Within HSE06, the ordered Mg0.5Zn0.5S0.5Se0.5 (10-10) surface (P63mc) (6.9 Å film) is found to have a calculated band gap of 3.3 eV.

A two-dimensional (2D) nanosheet of VSn2S6 (R-3) (1 layer) was studied in HSE06+D3(BJ), where its calculated band gap equals 0.0 eV.

Within PBEsol, TiNb2Mo4Al (C2/m) is found to have a calculated band gap of 0.0 eV.

Within HSE06, a thin (100)-oriented layer of LaBi3 (about 9 Å thick ({110} on the underlying tetragonal axes), with Mg for the outermost Bi) is found to have a calculated band gap of 0.0 eV.

FePTe (P21/c) was studied in HISS, where its calculated band gap equals 1.9 eV.

the Au2Ag3Zn6 (100) surface (C2/m) (6.2 Å film) was studied in r2SCAN+SOC, where its calculated band gap equals 0.0 eV.

The (010) surface of CuHgSI (Pna21) (8.3 Å film) was studied in HSE06, where its calculated band gap equals 2.1 eV.

Within PBEsol, the FrCdI3 (110) surface (C2/m) (17.4 Å film) is found to have a calculated band gap of 2.8 eV.

The (100) surface of UCuBi2 (P4/nmm) (6.8 Å film) was studied in LDA (remark: not the ground state), where its calculated band gap equals 0.0 eV.

Within LDA, the CaZn2Si2 (100) surface (I4/mmm) (4.2 Å film) is found to have a calculated band gap of 0.0 eV.

the ZrTi2In5 (100) surface (I4/mmm) (6.4 Å film) was studied in HSEsol, where its calculated band gap equals 0.0 eV.

Within HISS, LaYS3 (lanthanum yttrium sulfide) (P21/m) is found to have a calculated band gap of 2.1 eV.

Within HSEsol, Sr2IrN2 (I4/mmm) is found to have a calculated band gap of 0.0 eV.

Within HISS, the Fe4ZnGa (100) surface (C2/m) (14.0 Å film) is found to have a calculated band gap of 0.0 eV.

Within HISS, the ordered In0.6Al0.4As0.2Sb0.8 (100) surface (C2) (14.9 Å film) is found to have a calculated band gap of 1.4 eV.

CoPtCu4 (P-3m1) was studied in PBEsol, where its calculated band gap equals 0.0 eV.